Computed values

Ta2AlC (#194), Zr-for-Ta substitution by r2SCAN -> magnetic moment of Zr 0 μB, relaxation volume 4.7 Å³, shortest Zr-C distance 2.25 Å, shortest Zr-Al distance 2.86 Å
rhenium (#194), free-standing wire, 0.77 nm across and running along [10-10],, 15 atoms per repeat, 300 K, current along the wire by PBEsol + non-self-consistent spin-orbit coupling on rescaled r²SCAN geometries (remark: not checked against measurements) -> ballistic conductance (Fermi level shifted by -0.2 eV) 3.14 G₀, ballistic conductance (Fermi level shifted by -0.1 eV) 2.91 G₀, ballistic conductance (Fermi level shifted by +0.1 eV) 3.90 G₀, ballistic conductance (Fermi level shifted by +0.2 eV) 4.67 G₀
reaction Al(CH3CH(CH2)CH3)3* → Al(CH3CH(CH2)CH3)2* + CH3CH(CH2)CH3* on Al/Ni-terminated NiAl(110) precovered with 1.2 iPr-amd per nm², 1.64 nm² cell, iPr-amd: N,N'-diisopropylacetamidinate by r²SCAN+rVV10//rev-vdW-DF2 (remark: the same calculation in rev-vdW-DF2 missed its lab check on clean surfaces' barriers; getting through the layer probably has a higher barrier; it binds differently on the clean surface) -> energy of the transition state less that on the clean surface, both relative to the gas 0.93 eV
pre-reaction complex of the gas-phase ligand exchange Al(CH3)2Cl + TiCl4 → Al(CH3)Cl2 + Ti(CH3)Cl3, singlet by r²SCAN-D4//ωB97X-D3(BJ) (remark: not checked against measurements) -> enthalpy at 298 K relative to the separated reactants -48.5 kJ/mol
wurtzite AlN co-doped with Ca (8.33% of cation sites) and Ti (8.33% of cation sites), (0001) film at -2% biaxial strain, one quasi-random Al40Ca4Ti4N48 cell, lowest unconstrained path found for polarization reversal in 48 formula units by LDA (remark: not checked against measurements) -> switching barrier 89.9 meV per formula unit
transition state in the aqueous oxidation of the Si-H bond of Si(SiH3)3-H (a cluster model of silicon) by H2O2, 6 further explicit waters, etchant at 1 mol/L, one-step oxidation; at this point: Si-O forms, H-O forms, Si-H breaks and O-O breaks by B3LYP-D4/C-PCM -> Si-H distance (bond to the leaving group) 1.548 Å, magnitude of the imaginary frequency 561 cm-1, Si-O distance (forming bond) 1.875 Å, angle between the forming bond and the bond to the leaving group 62 degrees
α-cristobalite SiO2(101) with 4.9 single silanols per nm², band of the Si-O stretch of OH bonded to Si (mixed with the bend of OH bonded to Si; one mode per cell) at the reacting site after the step O-Hf(OMe)3* → O-HfH(OMe)2* + H2C=O (earlier: Hf(OMe)4 monomer binds at O-H and loses OMe as MeOH), 1.6 nm² cell by PBEsol (remark: another conformer than in r2SCAN+rVV10; the product may have lower forms) -> mean length of the stretching bonds 1.617 Å
ferroelectric lithium tantalate (#161), Ag interstitial by r2SCAN (remark: a lower state may be missing; the spin is unsure; the guest may have taken a host atom's site) -> unpaired electrons (charge +5) 0.0, unpaired electrons (charge +4) 1, unpaired electrons (charge +3) 2, unpaired electrons (charge +2) 1, unpaired electrons (charge +1) 0.0, local moment on the Ag atom (charge +4, in its PAW sphere) 0.30 μB
first transition state in the aqueous cleavage of the Zr-N bond of ZrF3-NH2 (a cluster model of the oxidised surface of a nitride of Zr) by HF2⁻, 3 further explicit waters, etchant at 1 mol/L, a path on which the metal first binds the new group; at this point: Zr-F forms and H transfer by ωB97M-V/SMD//B3LYP-D4 -> Zr-N Wiberg bond order (bond to the leaving group) 0.34, intrinsic atomic orbital charge on the central Zr 1.82 e, intrinsic atomic orbital charge on the leaving N -0.80 e, Zr-F Wiberg bond order (forming bond) 0.09
ordered AlSb0.75As0.25 (#215), Cl-for-As substitution, an ordered alloy by HSE06 -> highest stable charge 2 e, lowest stable charge 0.00 e
α-alumina (#167), Si interstitial, charge +2, no free-carrier scattering, 1e20 defects/cm³, averaged over directions by HSE06 (partly with r²SCAN force constants) + T-matrix and Boltzmann transport (remark: the same calculation in r2SCAN missed its lab check on dopants that give free carriers; the defect's scattering is probably a little low) -> lattice thermal conductivity at 300 K (free paths limited by boundaries to 20 nm) 9.13 W/(m K), lattice thermal conductivity at 300 K (free paths limited by boundaries to 100 nm) 13.6 W/(m K), lattice thermal conductivity at 300 K (free paths limited by boundaries to 1000 nm) 19.8 W/(m K)
reaction Ru(PhEt)(chd)* → Ru(cyclo[C(CH2CH2)CHCHCHCHCH])(chd)* + H* on Ru(10-15) precovered with 5.9 CO per nm², 1.69 nm² cell, PhEt: ethylbenzene, chd: 1,3-cyclohexadiene by rev-vdW-DF2 (remark: this method missed its lab check on clean surfaces' barriers) -> energy of the transition state relative to the gas-phase reactant -3.72 eV, energy of the transition state less that on the clean surface, both relative to the gas 1.31 eV
cadmium telluride, Pd-for-Cd substitution by r²SCAN+rVV10 (remark: the spin is unsure) -> local moment on the Pd atom (charge -1, in its PAW sphere) 0.45 μB
clean hexagonal La2O3(0001), O atom (in CHO2; bonded to C, and to 2 La of the surface) of reacted HCOOH (split into CHO2 (on La) and H (on O)), coverage 0.83 per nm² by r²SCAN ΔSCF on r²SCAN+rVV10 geometries (remark: its lab check passed, but had no case like this; the substrate's O line converged slowly; other products may be lower) -> initial-state part of the O 1s shift (relative to the substrate's own line) 1.63 eV
amorphous oxide with a metal composition of In:Ga:Zn = 3:2:1, O atom (bonded to 1 In, 1 Ga and 1 Zn; 3.45 Å from the defect) at an O vacancy holding two H (charge +2; as one H on metal and a hydroxyl; the missing O was bonded to 2 In and 2 Ga; nearest metals Ga at 1.7 Å, In at 2.3 Å, In at 2.4 Å, Ga at 2.6 Å and In at 3.5 Å) by r2SCAN (remark: such values missed their lab check; a learned potential made the glass) -> quadrupole coupling C_Q of ¹⁷O 4.58 MHz, field-gradient asymmetry η 0.89
amorphous In2O3, O atom (bonded to 3 In; to 4 In without the defect; 3.94 Å from the defect) at an O vacancy (charge 0; the missing O was bonded to 4 In; nearest metals In at 1.9 Å, In at 2.1 Å, In at 2.3 Å, In at 2.8 Å and In at 3.9 Å) by r2SCAN (remark: not checked against measurements; a learned potential made the glass; the structure isn't a minimum in HSE06; it may ionize in a larger cell; with the core hole its sign may differ) -> initial-state O 1s binding-energy shift (relative to its element's mean in the defect-free film) 0.28 eV, initial-state O 1s binding-energy shift (relative to the same atom without the defect) -0.09 eV
interstitial H near the interface of Si3N4 on Si(001), 0.4 Å into the amorphous Si3N4 from interface 1, bonded to 1 N at charge +1, bonded to 1 Si at charge -1 by r2SCAN (remark: one site in one model; a metastable level in HSE06; its rebonding leaves an atom further out short of a bond; the same calculation in HSE06 missed its lab check) -> transition level above valence band of Si (0/-1) 0.15 eV
rutile-phase SnO2(110) without adsorbates, reaction Hf(NMe2)4 → Hf(NMe2)3* + NMe2* (dissociative adsorption), 1.29 nm² cell by RPBE//r²SCAN+rVV10 (remark: r2SCAN+rVV10 missed its lab check on barriers; a higher saddle may lie on the way; charge probably enters the slab's conduction band, so it's sensitive to the k-mesh and method; its electronic state is in doubt; sensitive to the slab's thickness; the saddle covers only a later part of the step) -> transition-state energy (relative to the separated reactants) -0.63 eV
anatase (titanium dioxide), Fe-for-Ti substitution, net spin 3 μB at charge +1 and 4 μB at charge 0 by HSE06 (remark: the same atoms are lower as another defect; from an extrapolated curve; such barriers missed their lab check, and real ones can be far lower) -> classical capture barrier from the configuration-coordinate curves (electron capture at charge +1) 0.56 eV
amorphous oxide with a metal composition of In:Ga:Zn = 1:2:1, O atom (bonded to 1 In and 2 Ga; to 3 Ga without the defect; 3.01 Å from the defect) at an O vacancy holding one H (charge +1; as H on metal; the missing O was bonded to 1 In and 2 Ga; nearest metals Ga at 1.8 Å, Ga at 2.2 Å, In at 3.3 Å, In at 3.4 Å and Ga at 3.5 Å) by r2SCAN (remark: not checked against measurements; a learned potential made the glass; without the cell's charged background, about 0.2 eV higher per unit of positive charge; with the core hole its sign may differ) -> initial-state O 1s binding-energy shift (relative to its element's mean in the defect-free film) -0.14 eV, initial-state O 1s binding-energy shift (relative to the same atom without the defect) -0.20 eV
amorphous InGaZnO4 with an areal OH density of 6.9 groups/nm², reaction O-H* + O-SiH2(NEt2)* → (O)2SiH2* + HNEt2 (later ligand exchange; following O-H* + SiH2(NEt2)2 → O-SiH2(NEt2)* + HNEt2; the grafted Si is bonded to one O of the surface), 1.16 nm² cell by ωB97M-V//r²SCAN+rVV10 (remark: r2SCAN+rVV10 missed its lab check on barriers; may be largely strain; one patch of a glass that a learned potential made; the path ends above the lowest product, and the step's own rise may be far lower) -> overall barrier (largest rise from any state to a later one, desorption included) 1.65 eV
amorphous ternary oxide containing indium and gallium in a mole ratio of 1 to 5, O atom (bonded to 2 In and 2 Ga; to 1 In and 2 Ga without the defect; 3.03 Å from the defect) at interstitial H (charge -1; as H on metal; nearest metals Ga at 1.5 Å, In at 2.3 Å, Ga at 2.3 Å, Ga at 3.5 Å and Ga at 3.5 Å) by r2SCAN (remark: such values missed their lab check; a learned potential made the glass; usually not the lowest form at this charge; includes a lasting rearrangement of the glass) -> quadrupole coupling C_Q of ¹⁷O -4.88 MHz, field-gradient asymmetry η 0.41
vanadium aluminum carbide (#194), Bi-for-C substitution by RPBE on r²SCAN geometries (remark: not checked against measurements) -> solution energy (against bulk Bi and diamond) 10.05 eV
amorphous ternary oxide containing gallium and zinc in a mole ratio of 1 to 1, O atom (bonded to 2 Ga and 1 Zn at 1.79 to 2.11 Å), defect-free, quenched sample 5 by r2SCAN (remark: such values missed their lab check; a learned potential made the glass) -> quadrupole coupling C_Q of ¹⁷O 5.69 MHz, field-gradient asymmetry η 0.19